Computed values

chloromagnesite (MgCl2), 2D sheet, 1-layer slab / HLE16 / electron affinity (EA) 2.52 eV